Computed values

When Zn2SSe (P3m1, no. 156) ((0001) biaxial strain, ε∥ = +2%, ε⊥ = 0) is calculated with SevenNet-0 (machine-learned potential) (remark: without LO-TO splitting), the highest zone-center phonon frequency is 251 cm⁻¹.

When In2GaAs3 (Imm2, no. 44) (under biaxial strain of -1% in the (001) plane) is calculated with SevenNet-l3i5 (machine-learned potential) (remark: without LO-TO splitting), the highest zone-center phonon frequency is 223 cm⁻¹.